Simulation summary

Formula; Space group; Theory; Remark; ΔHf [eV/atom]
TaPdGe; P-6m2; DFT-r2SCAN; -; -0.29
InGa2PBi2; P3m1; DFT-r2SCAN; -; -0.04
BaPdAg2; R-3m; PET-MAD-S 1.6 (machine-learned potential); -; -0.30
Al8P5Sb3; Pm; PET-OMAD-S (machine-learned potential); -; -0.35
Sc3TiCu4; P4/mmm; AM05; doubtful: it includes the strain energy of another functional's geometry; -0.17
GaSi3C3N; Pm; PET-OMat-S (machine-learned potential); -; -0.34
GaB2P2Sb; P3m1; SevenNet-l3i5 (machine-learned potential); -; 0.04
MgPbSn4Se5S; Pm; DFT-r2SCAN; -; -0.61
KGaSnS4; I-4; r2SCAN+D3(BJ); doubtful: it includes the strain energy of another functional's geometry; -0.94
Sc2BiSb5S12; P1; DFT (LDA); -; -0.72
FeTaCSe2; P3m1; rev-vdW-DF2; -; -0.47
Mg3Pt2In; P4/mmm; r2SCAN+SOC; -; -0.64
Sn2TiSe4Te2; C2/m; vdW-DF3-opt2; doubtful: this method may have relaxed the cell to another structure than the given one; -0.49
ReSeTe; Pm; rVV10; -; 0.05
Mo3S5Se; R3; rVV10; -; -0.74
BeCd3Se4; I-42m; DFT-HSE06; -; -0.77